Calculated properties

At the level of a mean-field microkinetic model on RPBE//rev-vdW-DF2 (worse than guessing on published processes), W thermal ALD on W(110) with WF6 as the precursor and CH3CH2OH as the co-reactant (doses: 10 Pa for 2 s then 100 Pa for 10 s, with 5 s purges) (remark: this model missed its lab check; no growth of W; that may be false, as this functional puts deposition too far uphill) shows a net growth per cycle (GPC) of W at 100 °C of 0.00 atoms/nm².